DFT results

According to r²SCAN, spinel Dy2MgS4 has a ΔHf of -2.19 eV per atom. According to r²SCAN, MgRu (P4/nmm) has a ΔHf of -0.01 eV per atom. At the r²SCAN level, GaZr2MoN5 (P1) shows a ΔHf of -1.16 eV per atom. According to r²SCAN+rVV10, Pd3Hg5Te (Pnma) has a ΔHf of -0.20 eV per atom. At the r²SCAN level, Zn3TiN2 (Cm) (no spin) shows a ΔHf of -0.63 eV per atom. According to r²SCAN+rVV10, Be2Si (Fm-3m) has a ΔHf of 0.25 eV per atom. According to r²SCAN+U, Ba2Ni2O5 (R-3m) has a ΔHf of -1.80 eV per atom. At the r²SCAN level, LaMo3N5 (Pbcm) (no spin) shows a ΔHf of -0.93 eV per atom. According to r²SCAN, TaCo3B2 (P21/m) has a ΔHf of -0.31 eV per atom. According to r²SCAN, Fe4CuAl5 (P4/m) has a ΔHf of -0.22 eV per atom. At the r²SCAN level, NbOF (P2/m) shows a ΔHf of -2.79 eV per atom. At the r²SCAN+rVV10 level, Y2ZrGeSe6 (Cm) shows a ΔHf of -1.55 eV per atom. At the r²SCAN level, MnNi4Be2Ga (P4/mmm) shows a ΔHf of -0.37 eV per atom. According to r²SCAN+U, MgNiMnO4 (C2/c) has a ΔHf of -2.05 eV per atom. According to r²SCAN+rVV10, AlSnAsO4 (P21/m) has a ΔHf of -2.03 eV per atom. According to r²SCAN, Bi2O3 (P3) has a ΔHf of -1.15 eV per atom. In the lab, Bi2O3 (P21/c) shows a formation enthalpy of -573.9 kJ/mol. At the r²SCAN level, IrAg (P4/nmm) shows a ΔHf of 0.03 eV per atom. According to r²SCAN+rVV10, ScMg3TiSb4 (C2/c) (no spin) has a ΔHf of -0.50 eV per atom. According to r²SCAN+U, Fe4Mo2O9 (P-1) has a ΔHf of -1.76 eV per atom. At the HSEsol level, Th3SbAs3 (P213) shows a ΔHf of -1.43 eV per atom. According to r²SCAN, BaCu4N2 (R-3m) has a ΔHf of -0.13 eV per atom. According to r²SCAN, ScSiO3 (P41212) has a ΔHf of -3.20 eV per atom. At the r²SCAN level, Hf2Sn4Ta2O13 (P1) shows a ΔHf of -2.62 eV per atom. At the r²SCAN level, ZnInHfN3 (Pm) shows a ΔHf of -0.75 eV per atom. According to r²SCAN, MgAlNbWN4 (P3m1) has a ΔHf of -1.19 eV per atom. According to r²SCANh, PbTiTeO6 (P-31c) has a ΔHf of -1.93 eV per atom. According to r²SCAN, LiMnOs3 (P4/nmm) has a ΔHf of 0.09 eV per atom. According to r²SCAN+rVV10, HfSnMoTe6 (P1) has a ΔHf of -0.47 eV per atom. According to r²SCAN, CuIn3Si2 (Pbcm) has a ΔHf of 0.04 eV per atom. At the r²SCAN level, Co2Hf2NbN5 (P63/mmc) shows a ΔHf of -1.00 eV per atom. At the r²SCAN level, Sr2Th4H13 (Pmm2) shows a ΔHf of -0.59 eV per atom. According to r²SCAN, SrW2O6 (P4/mmm) has a ΔHf of -2.58 eV per atom.